Computed values

At the r²SCAN+rVV10//rev-vdW-DF2 level, atomic O adsorbed on Mo(110) precovered with 1.1 C6H6 per nm² (1.75 nm² cell) (remark: the same calculation in rev-vdW-DF2 missed its lab check on clean surfaces; the clean surface's cell may differ in width) shows a ΔΔE_ads vs. clean surface (positive = weaker binding) of -0.05 eV.
At the RPBE//rev-vdW-DF2 level, O2 on the (111) surface of rhodium precovered with 9.9 oxygen atoms per nm² (cell cross-section 1.01 nm^2) (remark: the same calculation in rev-vdW-DF2 missed its lab check on clean surfaces; the layer rearranges into a higher form than its reference, and a lower one may exist; an adsorbed state may be short-lived; the search may have missed a lower arrangement of the layer) shows a ΔΔE_ads vs. clean surface (positive = weaker binding) of 1.28 eV.
At the rev-vdW-DF2 level, Ru(dmbd)(CO)3 adsorbed on Ru(0001) precovered with 10.1 H per nm² (1.59 nm² cell, dmbd: 2,3-dimethylbutadiene) (remark: this method missed its lab check on clean surfaces; a ligand is bound by another atom than usual; an adsorbed state may be short-lived; the search may have missed a lower arrangement of the layer) shows a ΔΔE_ads vs. clean surface (positive = weaker binding) of 0.64 eV.
According to rev-vdW-DF2, Ta(CH3O)5/Al3Ta(110) (Al-terminated, Al precoverage 17.2 nm⁻²) (cell cross-section 1.86 nm^2) (remark: this method missed its lab check on clean surfaces; an adsorbed state may be short-lived) has a ΔΔE_ads vs. clean surface (positive = weaker binding) of 1.24 eV.
According to r²SCAN+rVV10//rev-vdW-DF2, cyclo[CCHCHCHCH] adsorbed on Si-terminated C54-TiSi2(111) precovered with 2.2 Ti(Cp) per nm² (cell cross-section 1.82 nm^2) (remark: the same calculation in rev-vdW-DF2 missed its lab check on clean surfaces; the surface itself rearranges; the clean surface's cell may differ in width) has a ΔΔE_ads vs. clean surface (positive = weaker binding) of 0.72 eV.
At the rev-vdW-DF2 level, Al(CH3)3 adsorbed on Al-terminated θ-CuAl2(001) precovered with 2.2 dmap per nm² (1.83 nm² cell, dmap: 1-dimethylamino-2-propoxide) (remark: this method missed its lab check on clean surfaces; the surface itself rearranges; the clean surface's cell may differ in width; it binds differently on the clean surface) shows a ΔΔE_ads vs. clean surface (positive = weaker binding) of -0.14 eV.
According to r²SCAN+rVV10//rev-vdW-DF2, atomic H adsorbed on Co/Si-terminated CoSi(100) precovered with 3.8 CO per nm² (cell cross-section 1.56 nm^2) (remark: the same calculation in rev-vdW-DF2 missed its lab check on clean surfaces; the slab's lower magnetic state isn't used; the clean surface's cell may differ in width) has a ΔΔE_ads vs. clean surface (positive = weaker binding) of 0.03 eV.
At the rev-vdW-DF2 level, AlH3(N(CH3)3) adsorbed on Al-terminated RuAl(100) precovered with 16.7 O per nm² (cell cross-section 1.07 nm^2) (remark: this method missed its lab check on clean surfaces; the surface itself rearranges; the layer rearranges into a lower form than its reference; an adsorbed state may be short-lived; it may split as it lands; the layer has a lower arrangement that the search missed; it binds differently on the clean surface) shows a ΔΔE_ads vs. clean surface (positive = weaker binding) of 1.77 eV.
At the RPBE//rev-vdW-DF2 level, Ir(acac)(CO)2 adsorbed on Ir(111) precovered with 11.2 Al per nm² (1.61 nm² cell, acac: acetylacetonate) (remark: the same calculation in rev-vdW-DF2 missed its lab check on clean surfaces; the surface itself rearranges; a bond is so stretched that an adsorbate may be little more than its pieces; the layer rearranges into a higher form than its reference, and a lower one may exist; it may split as it lands; the search may have missed a lower arrangement of the layer; it binds differently on the clean surface) shows a ΔΔE_ads vs. clean surface (positive = weaker binding) of -0.94 eV.
At the rev-vdW-DF2 level, SiH2Cl adsorbed on the Ni/Si-terminated (111) surface of NiSi at an acetylacetonate precoverage of 1.9 nm⁻² (1.54 nm² cell, acac: acetylacetonate) (remark: this method missed its lab check on clean surfaces; the clean surface's cell may differ in width) shows a ΔΔE_ads vs. clean surface (positive = weaker binding) of 0.21 eV.
According to rev-vdW-DF2, atomic H adsorbed on Al/Ni-terminated NiAl(110) precovered with 2.4 (Cp) per nm² (cell cross-section 1.64 nm^2) (remark: this method missed its lab check on clean surfaces; the search may have missed a lower arrangement of the layer; the clean surface's cell may differ in width) has a ΔΔE_ads vs. clean surface (positive = weaker binding) of 0.02 eV.
At the rev-vdW-DF2 level, SiH3SiH2/CoSi2(111) (Si-terminated, Si precoverage 16.1 nm⁻²) (cell cross-section 1.12 nm^2) (remark: this method missed its lab check on clean surfaces; a bond is so stretched that an adsorbate may be little more than its pieces) shows a ΔΔE_ads vs. clean surface (positive = weaker binding) of 0.53 eV.